At the PBE+D3(BJ) level, the (11-20) face of ordered In0.4Al0.6P0.4As0.6 (R3m) (8.2-Å-thick slab) shows an ionisation energy of 5.38 eV.
According to r2SCAN meta-GGA, the (101) surface of ZnGa2S4 (I-42m) (4.6 Å film) has an ionisation energy of 6.59 eV.
At the LAK level, the (010) face of BaNCSCl (P21/m) (7.0-Å-thick slab) shows an ionisation energy of 5.71 eV.
Experimentally, MoTe2 (P63/mmc) has an ionisation energy of 4.9 eV ((0001) face, photoemission). At the HSE03 level, a nanosheet of 2H-MoTe2 (1-layer slab) shows an ionisation energy of 5.10 eV.
At the r2SCAN meta-GGA level, the (11-20) surface of Ga3P2As (P3m1) (3.9 Å film) shows an ionisation energy of 5.72 eV.
At the HSE06 hybrid DFT level, the (10-10) face of 4H-SiC (H-terminated 10.7 Å slab) shows an ionisation energy of 5.64 eV.
According to optB88-vdW, the (10-10) face of VGaC2 (P63mc) (5.7-Å-thick slab) has an ionisation energy of 5.45 eV.
At the r2SCAN meta-GGA level, the (11-20) face of ordered GaP0.5As0.5 (R3m) (5.8-Å-thick slab) shows an ionisation energy of 5.39 eV.
According to HSE06@PBE, the (11-20) face of ordered Ga0.5Al0.5As (P3m1) (12.0-Å-thick slab) has an ionisation energy of 5.57 eV.
At the HSE06@PBE level, the (0001) face of beta-Si3N4 (P63/m) (5.8-Å-thick slab) shows an ionisation energy of 7.02 eV.
According to GGA-PBEsol, a slab model of the (11-20) surface of ordered Mg0.5Zn0.5Se (~8 Å thick, outermost Se replaced by O) has an ionisation energy of 5.70 eV.
At the SCAN level, the (11-20) face of ordered Mg0.5Cd0.5Se (P3m1) (8.6-Å-thick slab) shows an ionisation energy of 6.38 eV.
At the r2SCAN+D3(BJ) level, the (11-20) face of ordered Ga0.25Al0.75Sb (R3m) (6.5-Å-thick slab) shows an ionisation energy of 5.01 eV.
At the GGA-PBE level, the (11-20) surface of InAlPSb (P3m1) (8.5 Å film) shows an ionisation energy of 4.86 eV.
At the GGA-PBEsol level, the (11-20) face of ordered Cd0.5Hg0.5Te (P3m1) (4.6-Å-thick slab) shows an ionisation energy of 5.37 eV.
According to HSE06@PBE, the (11-20) surface of BaPbS2 (R-3m) (4.3 Å film) has an ionisation energy of 4.69 eV.